formula, method, remark, substitutional Bi energy relative to the most stable Bi site there [eV], relative stability of the Bi_Cu–V_Cu pair (energy above the most stable Bi state there) [eV], energy penalty for Bi as an interstitial or interstitialcy relative to its most stable state there [eV]
Bi grain boundary diffusion along the Σ9 (221)[11̄0] symmetric tilt boundary in fcc Cu, DFT-r2SCAN, this method missed its lab check, 0.49, 0.00, 1.14